DFT results

With HSE06, we obtain for Ag4InGa in Amm2 (superlattice with a 1 + 1 repeat) an atomic volume of 18.3 Å³ per atom.
Calculations on Ti3V3MoFe in R-3 (superlattice with a 2 + 2 repeat) with MACE-MPA-0 (machine-learned potential) (remark: doubtful: it relaxed to a cell whose proportions differ from the given one's by over 8%) yield an atomic volume of 14.3 Å³ per atom.
Calculations on ZrNbCN in Pmma with PBEsol yield an atomic volume of 11.4 Å³ per atom.
With PBEsol, we obtain for SiGeO4 in P21 (4 + 4 superlattice) an atomic volume of 14.8 Å³ per atom.
Calculations on HgAsP in I212121 with r2SCAN yield an atomic volume of 24.3 Å³ per atom.
Calculations on YZn2AlGa in Pma2 (2 + 2 superlattice) with r2SCAN yield an atomic volume of 18.1 Å³ per atom.
Calculations on Al6BiSbTe4 in P4/mmm (superlattice with a 1 + 1 repeat) with r2SCAN yield an atomic volume of 24.8 Å³ per atom.
With r2SCAN, we obtain for U2SOTe2 in P2_1/m (superlattice with a 2 + 2 repeat) (remark: doubtful: the cell isn't fully relaxed) an atomic volume of 23.9 Å³ per atom.